DFT results

| Crystal | Case | Theory | Remark | Hydrogen binding energy with respect to interstitial H 4.6 Å into amorphous Al2O3 (positive = bound), Fermi level at the valence-band maximum of amorphous HfO2 [eV] | Binding energy of H relative to interstitial H at 4.6 Å into the amorphous Al2O3, positive for bound, EF at the a-HfO2 midgap [eV] |
|---|---|---|---|---|---|
| H-decorated O vacancy near the interface of amorphous HfO2 on amorphous Al2O3 | in the amorphous Al2O3, 5.0 Å away from interface 1 | DFT-HSE06 | one site in one model; the defect moves or rebonds away from this site; an unsure charge correction; a lower structure may be missing; the passivant doesn't stay bonded at the defect; includes a wider rearrangement of the stack; its depth differs with its charge; not checked against measurements | 0.16 | 0.16 |